With r2SCAN+rVV10 on r2SCAN geometries, we obtain for an added copper atom in amorphous SiOₓ at x = 1.5 (charge 0, mean over cells' lowest sites) (remark: not checked against measurements; the glass is a bond-switching model; the glass settled further in some cells) a dissolution energy relative to bulk Cu of 2.36 eV and an E<sub>sol</sub> vs. isolated Cu atom of -1.78 eV.

With r2SCAN+rVV10, we obtain for one H2O molecule in FSG (SiOF) with 7 at.% F (modeled as Si<sub>36</sub>F<sub>8</sub>O<sub>68</sub>) (at one cell's lowest site, centred 2.85 Å from the nearest atom of the undisturbed glass, closest contact H to F 1.93 Å) (remark: not checked against measurements; the glass is a bond-switching model) a binding energy of the dissolved species in the host (free gas as zero, negative if bound) of -0.51 eV and a ZPE term in the dissolution energy of 0.08 eV.

Calculations on scandium interstitial in amorphous SiO<sub>2</sub> (charge +1, Fermi level at mid-gap, mean over cells' lowest sites) with HSE06 on r2SCAN geometries (remark: not checked against measurements; a learned potential made the glass) yield an E<sub>sol</sub> vs. isolated Sc atom of -4.71 eV.

Calculations on titanium-site aluminum in dititanium nitride (P4<sub>2</sub>/mnm, tetragonal) with RPBE on r2SCAN geometries (remark: not checked against measurements) yield a solution energy of Al relative to bulk Al and bulk Ti of 1.83 eV.

With HSE06 on r2SCAN geometries, we obtain for potassium interstitial in amorphous GeO<sub>2</sub> (charge +1, Fermi level at mid-gap, mean over cells' lowest sites) (remark: not checked against measurements; a learned potential made the glass) an E<sub>sol</sub> vs. isolated K atom of -4.80 eV.

With r2SCAN+rVV10 on rescaled r2SCAN geometries, we obtain for the V_Cu–F complex in copper dialuminide (I4/mcm, tetragonal) (F next to 2 Al, including the vacancy's formation, F taken from HF with release of H2, removed Cu referred to the pure element) (remark: not checked against measurements; a site further from the vacancy may bind it more) an E<sub>sol</sub> (no ZPE) of 0.84 eV and an E<sub>sol</sub> incl. r2SCAN ZPE of 0.79 eV.

With optB86b-vdW on r2SCAN geometries, we obtain for aluminum-site platinum in nickel monoaluminide (Pm-3m, cubic) (remark: not checked against measurements) a solution energy of Pt relative to bulk Pt and bulk Al of 0.67 eV.

Calculations on ruthenium interstitial in amorphous Zr<sub>2</sub>Al<sub>2</sub>O<sub>7</sub> (charge +4, Fermi level at mid-gap, mean over cells' lowest sites) with HSE06 on r2SCAN geometries (remark: not checked against measurements; a learned potential made the glass) yield an E<sub>sol</sub> vs. isolated Ru atom of -2.32 eV.

With r2SCAN on r2SCAN+rVV10 geometries, we obtain for one H2O molecule in amorphous-phase Al<sub>2</sub>O<sub>3</sub> (at one cell's lowest site, centred 2 Å from the nearest atom of the undisturbed glass, closest contact H to O 1.42 Å) (remark: not checked against measurements; a learned potential made the glass; for the intact gas, which may also react with the glass) a binding energy of the dissolved species in the host (free gas as zero, negative if bound) of -0.69 eV.

With optB86b-vdW on r2SCAN geometries, we obtain for Cu on Al's site in Ta2AlC (P63/mmc) (remark: not checked against measurements) a solution energy of Cu relative to bulk Cu and bulk Al of 0.90 eV.

With RPBE on r2SCAN geometries, we obtain for carbon-site copper in tungsten hemicarbide (P-31m, trigonal) (the lowest of the inequivalent sites) (remark: not checked against measurements) a solution energy of Cu relative to bulk Cu and diamond of 3.65 eV.

Calculations on one CO molecule in hydrogenated amorphous silicon carbide (SiC:H) with 42% H (modelled as Si40C44H60) (at one cell's lowest site, centred 2.84 Å from the nearest atom of the undisturbed glass, closest contact O to H 2.60 Å) with rev-vdW-DF2 on r2SCAN+rVV10 geometries (remark: not checked against measurements; the glass is a bond-switching model; for the intact gas, which may also react with the glass) yield a binding energy of the dissolved species in the host (free gas as zero, negative if bound) of -0.36 eV.

With r²SCAN, we obtain for cobalt interstitial in amorphous HfSiO<sub>4</sub> (charge +2, Fermi level at mid-gap, mean over cells' lowest sites) (remark: not checked against measurements; a learned potential made the glass) a dissolution energy relative to bulk Co of 0.93 eV and an E<sub>sol</sub> vs. isolated Co atom of -3.69 eV.

With r²SCAN, we obtain for an interstitial Mg impurity in a-Si:H with hydrogen concentration of 10 at.% (charge 0, mean over cells' lowest sites) (remark: not checked against measurements; a learned potential made the glass) a dissolution energy relative to bulk Mg of -0.45 eV and an E<sub>sol</sub> vs. isolated Mg atom of -2.16 eV.

Calculations on P trapped at a vacancy in W (Im-3m) (P next to 14 W, including the vacancy's formation, P taken from P2 gas) with r²SCAN (remark: not checked against measurements) yield an E<sub>sol</sub> (no ZPE) of 0.48 eV and a solution energy E<sub>sol</sub> including zero-point energy of 0.48 eV.

With DD-PBE0 on r2SCAN geometries, we obtain for an extra Y atom in amorphous SiO2 (charge +3, Fermi level at mid-gap, mean over cells' lowest sites) (remark: not checked against measurements; a learned potential made the glass) an E<sub>sol</sub> vs. isolated Y atom of -4.99 eV.

With DD-PBE0 on r2SCAN geometries, we obtain for an added Co atom in a-SiOCN (11% H) (charge -1, Fermi level at mid-gap, mean over cells' lowest sites) (remark: not checked against measurements; the glass is a bond-switching model; an electronic state is unsure; this method may prefer other sites) an E<sub>sol</sub> vs. isolated Co atom of -0.02 eV.

Calculations on cobalt in an interstitial position in Nb<sub>4</sub>N<sub>3</sub> (niobium nitride) (I4/mmm, tetragonal) with PBEsol on r2SCAN geometries (remark: not checked against measurements) yield a dissolution energy of Co, referenced to bulk Co of 2.24 eV.

With optB86b-vdW on r2SCAN geometries, we obtain for nitrogen-site cobalt in Ta<sub>4</sub>N<sub>5</sub> (tantalum nitride) (I4/m, tetragonal) (the lowest of the inequivalent sites) (remark: not checked against measurements) a Co impurity formation energy, referenced to bulk Co and N<sub>2</sub> of 3.31 eV.

With RPBE on r2SCAN geometries, we obtain for Na on Hf's site in HfN (Fm-3m) (rich limits set by the pure elements or spontaneous vacancies, ignoring other compounds) (remark: not checked against measurements) a Na impurity formation energy in the Hf-rich limit, referenced to bulk Na of 0.85 eV and a Na impurity formation energy in the N-rich limit, referenced to bulk Na of 0.09 eV.

Calculations on an extra Al atom in amorphous HfSiO4 (charge +1, Fermi level at mid-gap, mean over cells' lowest sites) with r²SCAN (remark: not checked against measurements; a learned potential made the glass) yield a dissolution energy relative to bulk Al of -0.67 eV and an E<sub>sol</sub> vs. isolated Al atom of -4.25 eV.

Calculations on N bound to a monovacancy in iridium (Fm-3m, cubic) (N next to 3 Ir, including the vacancy's formation, N taken from NH3 with release of H2) with RPBE on rescaled r2SCAN geometries (remark: not checked against measurements) yield an E<sub>sol</sub> (no ZPE) of 4.67 eV and an E<sub>sol</sub> incl. r2SCAN ZPE of 4.26 eV.

Calculations on silver interstitial in amorphous Ta<sub>50</sub>C<sub>25</sub>N<sub>25</sub> (relaxed from the largest voids, mean over sites) with r²SCAN (remark: not checked against measurements; a learned potential made the glass; the glass settled further at some sites) yield a dissolution energy relative to bulk Ag of 1.97 eV.

With RPBE on r2SCAN geometries, we obtain for niobium-site ruthenium in niobium diboride (P6/mmm, hexagonal) (remark: not checked against measurements) a solution energy of Ru relative to bulk Ru and bulk Nb of 2.32 eV.

Calculations on interstitial Cl in Ta2N (P-31m) (most stable site, Cl takes a site of N and pushes that atom out, Cl next to 6 Ta and 1 N, host N displaced off the lattice sites, Cl taken from HCl with release of H2) with r²SCAN (remark: not checked against measurements; the lowest interstitial has a host atom off its site, which may take a high barrier to reach) yield an E<sub>sol</sub> (no ZPE) of 6.31 eV and a solution energy E<sub>sol</sub> including zero-point energy of 6.32 eV.

With rev-vdW-DF2 on r2SCAN+rVV10 geometries, we obtain for one NH3 molecule in organosilicate glass (SiCOH) with CH3/Si = 2/3 (Si<sub>27</sub>C<sub>18</sub>O<sub>45</sub>H<sub>54</sub> model) (at one cell's lowest site, centred 2.44 Å from the nearest atom of the undisturbed glass, closest contact H to H 2.39 Å) (remark: not checked against measurements; the glass is a bond-switching model) a binding energy of the dissolved species in the host (free gas as zero, negative if bound) of -0.32 eV.

Calculations on one He atom in normal-density amorphous SiO<sub>2</sub> generated by bond switching (at one cell's lowest site, centred 3.05 Å from the nearest atom of the undisturbed glass, closest contact He to O 3.06 Å) with rev-vdW-DF2 on r2SCAN+rVV10 geometries (remark: not checked against measurements; the glass is a bond-switching model) yield a binding energy of the dissolved species in the host (free gas as zero, negative if bound) of -0.06 eV.

With PBEsol on rescaled r2SCAN geometries, we obtain for the V_Co–Cl complex in cobalt monoaluminide (Pm-3m, cubic) (Cl next to 8 Al and 5 Co, including the vacancy's formation, Cl taken from Cl2 gas, removed Co referred to the pure element) (remark: not checked against measurements; run without spin, though r2SCAN would give the crystal moments) an E<sub>sol</sub> (no ZPE) of 4.06 eV and an E<sub>sol</sub> incl. r2SCAN ZPE of 4.08 eV.

Calculations on one triplet O2 molecule in low-k organosilicate glass (SiCOH) with a 1:3 CH3:Si ratio (Si<sub>30</sub>C<sub>10</sub>O<sub>55</sub>H<sub>30</sub> supercell) (at one cell's lowest site, centred 2.65 Å from the nearest atom of the undisturbed glass, closest contact O to H 2.66 Å) with rev-vdW-DF2 on r2SCAN+rVV10 geometries (remark: not checked against measurements; the glass is a bond-switching model; the search can miss sites where the gas takes an electron or reacts) yield a binding energy of the dissolved species in the host (free gas as zero, negative if bound) of -0.18 eV.

With r2SCAN+rVV10 on r2SCAN geometries, we obtain for an extra Cu atom in silicon-rich hydrogenated amorphous silicon nitride (SiN:H) with 13% H (charge +1, Fermi level at mid-gap, mean over cells' lowest sites) (remark: not checked against measurements; the glass is a bond-switching model) a dissolution energy relative to bulk Cu of 1.61 eV and an E<sub>sol</sub> vs. isolated Cu atom of -2.53 eV.

With r²SCAN, we obtain for tungsten interstitial in amorphous Ta<sub>4</sub>N<sub>5</sub> (relaxed from the largest voids, mean over sites) (remark: not checked against measurements; a learned potential made the glass; the glass settled further at some sites) a dissolution energy relative to bulk W of 1.43 eV.

Calculations on an added Mg atom in a-SiBCN (8% H) (charge +2, Fermi level at mid-gap, mean over cells' lowest sites) with r²SCAN (remark: not checked against measurements; the glass is a bond-switching model; the guest binds to a flaw of the glass in some cells; the glass settled further in some cells) yield a dissolution energy relative to bulk Mg of -0.74 eV and an E<sub>sol</sub> vs. isolated Mg atom of -2.45 eV.